HSE gives interstitial C next to interstitial N in 4H-SiC (P63mc) (in its lowest form at each charge) (remark: not checked against measurements) a charge-state +1 relaxation volume, Fermi level pinned to the valence band edge of 18.4 Å³, a relaxation volume of the defect with charge +1, electron chemical potential at the CBM of 18.8 Å³, a change in formation energy per unit tensile biaxial strain in the (001) plane for charge state +1 with the Fermi level at the valence band maximum of -735 meV/%, a strain sensitivity of the defect formation energy under [100] uniaxial tensile stress, signed minimum over orientations (q = +1, Fermi level at VBM) of -435 meV/% and a strain coefficient of the formation energy (tension positive) for uniaxial loading along [100] with free lateral relaxation, most positive over orientations, charge +1, Fermi level at EV of -4 meV/%.
r²SCAN predicts that the La_Hf–F_O center in monoclinic hafnium oxide (P2₁/c, monoclinic) (global-minimum configuration found for each charge state) (remark: not checked against measurements) has a relaxation volume in charge state 0 of 14.3 Å³, a slope of the defect formation energy versus biaxial strain in the (001) plane (tensile positive) for charge state 0 of -273 meV/% and a dE_f/dε (uniaxial stress ∥ [100], tensile ε > 0, q = 0) of -95 meV/%.